DFT results

epsilon-dititanium nitride (P4_2/mnm)
functional: MACE-MPA-0 (machine-learned potential)
remark: without LO-TO splitting
highest zone-center phonon: 565 cm-1

ScZnRhO4 (Imma), +1.5% biaxial strain in the (100) plane, other dimensions held
functional: r²SCAN
remark: without LO-TO splitting
highest zone-center phonon: 624 cm-1

In5SnSb3Te (P1), -1.2% uniaxial strain along [010]
functional: r²SCAN
remark: without LO-TO splitting
highest zone-center phonon: 190 cm-1

InAlSb2 (R3m), +0.8% uniaxial strain along [11-20]
functional: PET-OMAD-S (machine-learned potential)
remark: without LO-TO splitting
highest zone-center phonon: 309 cm-1